First-principles data

According to r2SCAN, the Ti-F pair (Ti on Al's site and F off-centre on a vacant Al site) in Al [Fm-3m] (108-site cell, d_pair = 4.19 Å, site-to-site distance 2.82 Å, no host neighbors in common, CN(F–Al) = 3) has a minimum F-Al distance of 1.94 angstrom and a distance of the fluorine atom from its nominal lattice position of 1.58 angstrom.